DFT results

Compound  Space group  Method  Result
Pd₃Al₇  Im3̄m  r²SCAN  V_zz at the Pd nucleus -5.08 ×10²¹ V/m²; quadrupole asymmetry parameter for palladium 0.00; unsigned quadrupole coupling constant (QCC) of Pd 81.1 MHz; max. NQR freq. (Pd) 24.3 MHz
Ba₂YTaS₆  R3̄m  r2SCAN+rVV10  V_zz at the Y nucleus -4.56 ×10²¹ V/m²; quadrupole asymmetry parameter for yttrium 0.00
Tl₃Mn₂GeCl₉  P3̄m1  r2SCAN+U+rVV10  V_zz at the Mn nucleus 0.082 ×10²¹ V/m²; quadrupole asymmetry parameter for manganese 0.00; unsigned quadrupole coupling constant (QCC) of Mn 0.657 MHz; max. NQR freq. (Mn) 0.197 MHz; V_zz at the Ge nucleus -0.118 ×10²¹ V/m²; quadrupole asymmetry parameter for germanium 0.00
ordered Sr₁.₅Ca₀.₅Sb  Immm  r2SCAN+rVV10  V_zz at the Ca nucleus 0.75 ×10²¹ V/m²; quadrupole asymmetry parameter for calcium 0.64; unsigned quadrupole coupling constant (QCC) of Ca 0.741 MHz; max. NQR freq. (Ca) 0.152 MHz; V_zz at the Sb nucleus 3.53 ×10²¹ V/m²; quadrupole asymmetry parameter for antimony 0.53
CePtCl₆  C2/m  r2SCAN+rVV10  V_zz at the Ce nucleus -17.0 ×10²¹ V/m²; quadrupole asymmetry parameter for cerium 0.93
PdAgGa₄  Fddd  r²SCAN  V_zz at the Pd nucleus 4.13 ×10²¹ V/m²; quadrupole asymmetry parameter for palladium 0.00; unsigned quadrupole coupling constant (QCC) of Pd 65.9 MHz; max. NQR freq. (Pd) 19.8 MHz; V_zz at the Ag nucleus 6.94 ×10²¹ V/m²; quadrupole asymmetry parameter for silver 0.13
antiperovskite Mg₃AsN  Pm3̄m  r²SCAN  V_zz at the Mg nucleus -4.67 ×10²¹ V/m²; quadrupole asymmetry parameter for magnesium 0.00; unsigned quadrupole coupling constant (QCC) of Mg 22.5 MHz; max. NQR freq. (Mg) 6.74 MHz; V_zz at the As nucleus 0.00 ×10²¹ V/m²; V_zz at the N nucleus 0.00 ×10²¹ V/m²
BaLa₂In₂S₇  Pbam  r²SCAN  V_zz at the Ba nucleus 0.86 ×10²¹ V/m²; quadrupole asymmetry parameter for barium 0.81; unsigned quadrupole coupling constant (QCC) of Ba 4.93 MHz; max. NQR freq. (Ba) 2.72 MHz; V_zz at the La nucleus -8.32 ×10²¹ V/m²; quadrupole asymmetry parameter for lanthanum 0.84
CeZnAsN  R-3m  r²SCAN  V_zz at the Zn nucleus 2.75 ×10²¹ V/m²; quadrupole asymmetry parameter for zinc 0.00; unsigned quadrupole coupling constant (QCC) of Zn 8.12 MHz; max. NQR freq. (Zn) 2.44 MHz; V_zz at the As nucleus 2.51 ×10²¹ V/m²; quadrupole asymmetry parameter for arsenic 0.00
Cu₂WTe₄  I4̄2m  r2SCAN+rVV10  V_zz at the Te nucleus 10.2 ×10²¹ V/m²; quadrupole asymmetry parameter for tellurium 0.95
La2FeGa6  Fm-3m  r²SCAN  V_zz at the La nucleus 0.00 ×10²¹ V/m²; V_zz at the Fe nucleus 0.00 ×10²¹ V/m²; V_zz at the Ga nucleus -0.12 ×10²¹ V/m²; quadrupole asymmetry parameter for gallium 0.00; unsigned quadrupole coupling constant (QCC) of Ga 0.493 MHz; max. NQR freq. (Ga) 0.246 MHz
In₂CrF₆  P1̄  r2SCAN+U  V_zz at the In nucleus -18.4 ×10²¹ V/m²; quadrupole asymmetry parameter for indium 0.08; unsigned quadrupole coupling constant (QCC) of In 344 MHz; max. NQR freq. (In) 57.3 MHz; V_zz at the Cr nucleus -5.64 ×10²¹ V/m²; quadrupole asymmetry parameter for chromium 0.08